Compound & Case & Method & Remark & Change in arsenic 3d binding energy from its perfect-crystal value [eV] & Initial-state As 3d binding-energy shift with respect to the pristine crystal [eV] & Final-state contribution to the As 3d core-level shift relative to the perfect crystal [eV] \\
\hline
GaAs & C_As–H_i center, charge 0, atom: As with 4 Ga at 2.40 to 2.48 Å, 3.5 Å from the defect & r²SCAN ΔSCF & such values missed their lab check; one k-point can split like atoms by about 0.3 eV & 0.20 & 0.20 & 0.00 \\